Simulation summary

Ru₂Ni in P3̄m1 | PBEsol | computed electronic band gap: 0.00 eV
Ag₂GaAlS₄ in I4̄ | PBE+D3(BJ) | computed electronic band gap: 1.49 eV
Y₂TaNbO₈ in P4̄m2, 1/1 superlattice | HSE06@PBE | computed electronic band gap: 3.87 eV
ordered InSe₀.₅S₀.₅, nanosheet, two monolayers stacked with a 180° twist, selenium above indium | PBE+D3(BJ) | computed electronic band gap: 1.23 eV
TaVC₂ in Imm2 | PBEsol | computed electronic band gap: 0.00 eV
CdHgZn₂Se₂Te₂ in Pc, 2/2 superlattice | HSE06 | computed electronic band gap: 1.15 eV
NbS2, sheet, two layers, parallel, S over a deeper S | r2SCAN | computed electronic band gap: 0.00 eV
MgZnSi₂S₆ in P1, 1/1 superlattice | GLLB-SC | computed electronic band gap: 4.58 eV
CsLaHf₂O₆ in Amm2 | r2SCAN | computed electronic band gap: 3.90 eV
ordered CaTe₀.₅Se₀.₅ in P4/nmm, 2/2 superlattice | HSE06@PBE | computed electronic band gap: 2.47 eV
ordered WS₁.₅Se₀.₅ in P3m1 | PBE0@PBE | computed electronic band gap: 1.92 eV
Sr₂ScReO₆ in Fm3̄m | PBEsol | computed electronic band gap: 0.00 eV
CdHgZn₂Te₄ in P3m1, 2/2 superlattice | LDA | computed electronic band gap: 0.36 eV
ZrCl₄ (zirconium(IV) chloride) in P2/c | GLLB-SC | computed electronic band gap: 6.00 eV
YScIn in P3m1, 2/2 superlattice | PBE | computed electronic band gap: 0.00 eV
InGaSeTe, nanosheet, bilayer, parallel stacking, Te over In | HSEsol | computed electronic band gap: 1.61 eV
CoPt₂Ni₂ in R3m | PBE | computed electronic band gap: 0.00 eV
MoSTe, nanosheet, bilayer, parallel stacking, S over Te | HSE06 | computed electronic band gap: 0.31 eV
Ba2TiSnO6 in P4/mmm | LDA | computed electronic band gap: 1.81 eV
Cs₂Sn₂IBrCl₄ in P4/mmm, 2/2 superlattice | HSE06@PBE (remark: doubtful: differences from other cells or methods may come from unequal k-meshes, smearings or other settings) | computed electronic band gap: 1.26 eV
MgZnSnSiO6 in R3, 2 + 2 superlattice | HSE06@PBE | computed electronic band gap: 4.45 eV
SnGeSeS in Cm, 4/4 superlattice | PBE0@PBE (remark: doubtful: the k-points may have missed a band edge, or a crossing of bands) | computed electronic band gap: 0.84 eV
Sc₂In₂AlGaN₆ in Cm, 1/1 superlattice | GW (G0W0@PBE) | computed electronic band gap: 2.50 eV
InGaAl₂N₄ in Pm, 1/1 superlattice | GW (G0W0@PBE) | computed electronic band gap: 2.64 eV
OsAsP in P2/m, 1/1 superlattice | PBE0@PBE | computed electronic band gap: 1.80 eV
InGaSSe, sheet | PBE+D3(BJ) | computed electronic band gap: 1.88 eV
wurtzite zinc(II) selenide in P6₃mc | PBE | computed electronic band gap: 1.39 eV; vs lab value: band gap = 2.83 eV (wurtzite, 300 K)
SbGaSe₂S, nanosheet, two monolayers stacked with a 180° twist, selenium above sulfur | HSEsol | computed electronic band gap: 0.86 eV
CdHgZn₂S₄ in P3m1, 1/1 superlattice | LDA (VWN) | computed electronic band gap: 0.60 eV
2H-CuGaO2 in P63/mmc | GW (G0W0@PBE) | computed electronic band gap: 2.10 eV; vs lab value: CuGaO2 (delafossite): optical gap = 3.6 eV (direct absorption edge)
PbI₂ (lead(II) iodide), nanosheet, two monolayers stacked with a 180° twist, iodine above iodine | PBE+D3(BJ) | computed electronic band gap: 2.42 eV
MoSe₂ (molybdenum diselenide), nanosheet | HSE06@PBE | computed electronic band gap: 2.10 eV